Simulation summary

With r2SCAN on HSE06 geometries, we obtain for the carbon-carbon pair (C_Si–C_O) in α-quartz silicon dioxide (charge -1, spin 1/2, about C1 symmetry, nucleus: Si with 3 O at 1.63 to 1.66 Å and 1 C at 1.85 Å, 1.85 Å from the atom with the most spin) (remark: this charge is never the stable one) a net spin on the atom (in its Voronoi cell) of 0.025 electrons. Calculations on the phosphorus-carbon pair (P_Si–C_N) in beta-silicon nitride (charge +1, spin 1/2, on the N site with 3 Si at a mean 1.73 Å, about Cs symmetry, nucleus: P with 3 N at 1.66 Å and 1 C at 1.74 Å, part of the defect, 1.74 Å from the atom with the most spin) with DD-PBE0 on HSE06 geometries yield a net spin on the atom (in its Voronoi cell) of 0.029 electrons. Calculations on niobium at an interstitial site (Nb_i) in c-silicon (charge +1, spin 1, about C3v symmetry, nucleus: Si with 4 Si at 2.33 to 2.36 Å, 4.82 Å from the atom with the most spin, mean of 3 alike) with HSE06 (remark: sensitive to the k-mesh) yield a net spin on the atom (in its Voronoi cell) of 0.027 electrons, a net s spin on the atom (in its PAW sphere) of 0.004 electrons, a net p spin on the atom (in its PAW sphere) of 0.010 electrons and a net d spin on the atom (in its PAW sphere) of 0.002 electrons. Calculations on the hydrogen-vacancy pair (H_i–Vac_O) in A-type lanthana (charge -2, spin 3/2, on the O site with 4 La at a mean 2.39 Å, about C3v symmetry, nucleus: La with 7 O at 2.35 to 2.86 Å and 1 H at 2.44 Å, 6.07 Å from the atom with the most spin) with DD-PBE0 on HSE06 geometries (remark: the ground state is unsure) yield a net spin on the atom (in its Voronoi cell) of 0.017 electrons. With DD-PBE0 on HSE06 geometries, we obtain for the fluorine-carbon pair (F_i–C_i) in 4H-silicon carbide (4H polytype, charge -2, spin 1/2, about Cs symmetry, nucleus: Si with 4 C at 1.84 to 1.89 Å, 4.39 Å from the atom with the most spin, mean of 2 alike) a net spin on the atom (in its Voronoi cell) of 0.015 electrons. With PBEsol on HSE06 geometries, we obtain for hafnium-site boron (B_Hf) in monoclinic hafnia (charge 0, spin 1/2, about C1 symmetry, nucleus: Hf with 7 O at 2.03 to 2.20 Å, 2.18 Å from the atom with the most spin) a net spin on the atom (in its Voronoi cell) of -0.010 electrons. Calculations on F on C's site in C (space group Fd-3m) (charge -1, spin 1, about C3v symmetry, nucleus: C with 4 C at 1.53 to 1.55 Å, 2.34 Å from the atom with the most spin, mean of 6 alike) with r2SCAN on HSE06 geometries yield a net spin on the atom (in its Voronoi cell) of 0.025 electrons. With HSE06, we obtain for a silicon self-interstitial (Si_i) in zincblende GeSi (an ordered alloy, charge +1, spin 1/2, about C1 symmetry, nucleus: Si with 4 Ge at 2.39 to 2.41 Å, 3.29 Å from the atom with the most spin) (remark: this charge is never the stable one; sensitive to the k-mesh) a net spin on the atom (in its Voronoi cell) of 0.011 electrons, a net s spin on the atom (in its PAW sphere) of 0.002 electrons, a net p spin on the atom (in its PAW sphere) of -0.001 electrons and a net d spin on the atom (in its PAW sphere) of 0.001 electrons. With HSE06, we obtain for the vacancy-fluorine pair (Vac_Si–F_O) in sinoite (disilicon dinitride oxide) (charge -1, spin 1, about C1 symmetry, nucleus: Si with 1 O at 1.62 Å and 3 N at 1.68 to 1.74 Å, 1.68 Å from the atom with the most spin) a net spin on the atom (in its Voronoi cell) of 0.007 electrons, a net s spin on the atom (in its PAW sphere) of -0.003 electrons, a net p spin on the atom (in its PAW sphere) of -0.004 electrons and a net d spin on the atom (in its PAW sphere) of 0.011 electrons. Calculations on an indium vacancy defect (Vac_In) in zincblende indium(III) phosphide (charge -2, spin 1/2, about C3v symmetry, nucleus: P with 4 In at 2.56 to 2.58 Å, 4.08 Å from the atom with the most spin, mean of 3 alike) with PBEsol on HSE06 geometries yield a net spin on the atom (in its Voronoi cell) of 0.045 electrons.